With PBEsol on r2SCAN geometries, we obtain for hafnium at the iridium position (Hf_{Ir}) in IrAl (space group Pm-3m) (remark: not checked against measurements; may not be converged with the cell's size) a dissolution energy of Hf with elemental bulk Hf and Ir as reference states of 2.73 eV. Calculations on the gas-phase protolysis MoO(CH3O)3Cl + CH3OH → MoO(CH3O)4 + HCl with PBE0-D3(BJ)//ωB97X-D3(BJ) (remark: the same calculation in ωB97M-V missed its lab check on transition metals' reaction enthalpies) yield a heat of reaction ΔH at 298 K of 30.5 kJ mol⁻¹. Calculations on argon at an interstitial site (Ar_{i}) in B20 ruthenium monosilicide with r2SCAN meta-GGA yield a shortest Ar–Ru separation, defect charge +2 of 2.19 Å and a shortest Ar–Ru separation, defect charge +1 of 2.20 Å. Calculations on the ligand transfer F* + SnCl4 → Cl* + SnFCl3, which hands Cl to a top Li atom (originally bonded to 5 F) on LiF(100) facet (surface unit cell of 1.18 nm²) with ωB97M-V//r2SCAN+rVV10 (remark: not checked against measurements) yield a reactant adsorption energy before reaction (negative means binding) of -0.49 eV and a ΔE_rxn (separated reactants → separated products) of 0.61 eV. With rev-vdW-DF2, we obtain for an ordered monolayer of the carboxylic acid C7HF5O2 (R-COOH → RCOO* + ½ H2, R = pentafluorophenyl) on bare Pt(111) (4.28 molecules per nm², 2 per cell) (remark: this kind of calculation missed its lab check) a monolayer thickness (top atom of the uncoated surface to top atom of the molecules, excluding H) of 8.4 Å. Calculations on an O atom (bonded to 2 Ga and 2 Zn; 2.71 Å from the defect) at interstitial H (charge -1; as H on metal; nearest metals Ga at 1.6 Å, Zn at 2.5 Å, Zn at 3.0 Å, Zn at 3.1 Å and Zn at 3.2 Å) in a-Ga-Zn-O (cation ratio Ga:Zn = 2:1) with r2SCAN meta-GGA (remark: such values missed their lab check; a learned potential made the glass; usually not the lowest form at this charge) yield a ¹⁷O quadrupolar coupling constant C_Q of 2.65 MHz and an asymmetry parameter of the nuclear quadrupole interaction of 0.31. With r2SCAN+rVV10//rev-vdW-DF2, we obtain for CH3CH2O adsorbed on Ir(111) precovered with 1.9 hfac per nm² (1.61 nm² cell, hfac: hexafluoroacetylacetonate) (remark: the same calculation in rev-vdW-DF2 missed its lab check on clean surfaces; the clean surface's cell may differ in width) an adsorption energy penalty vs. the clean surface (positive = weaker binding) of 0.06 eV. Calculations on a surface O atom (bonded to 2 Hf, and to Al of the adsorbate; level with the adsorbate-free surface's top heavy atom) beside intact adsorbed AlMe2(OiPr) on HfO2(-111) (monoclinic, clean surface) (adsorption density 0.76 nm⁻²) with PBEsol ΔSCF on r2SCAN+rVV10 geometries (remark: its lab check passed, but had no case like this) yield an EB(O 1s) (adsorbate-free surface E_vac = 0, calibrated to one experimental line) of 535.48 eV and an oxygen 1s core-electron binding energy shift (ΔCEBE) from the same level in the substrate of -0.17 eV.